Computed values

compound & system & theory & remark & precursor-state adsorption energy before reaction (negative = bound) [eV] \\
\hline
hydroxylated monoclinic ZrO2(-111), with 2.3 terminal OH, 2.3 bridging OH and 2.3 H2O per nm² & reaction O-H* + Hf(NEtMe)4 → O-Hf(NEtMe)3* + HNEtMe (first ligand exchange), 1.33 nm² surface cell & ωB97M-V//r2SCAN+rVV10 & not checked against measurements; other bonds change too & -1.55 \\